When a vacancy of C in 3C-SiC (F-43m) (net spin 0 μB at charge +2 and 1 μB at charge +1) is calculated with hybrid DFT (HSE06) (remark: from an extrapolated curve; such values missed their lab check), the Franck–Condon energy EFC in final charge state +1, from the ground-state geometry of initial charge state +2 is 0.51 eV and the Huang–Rhys factor in charge state +1, starting from the geometry of charge state +2 is 12.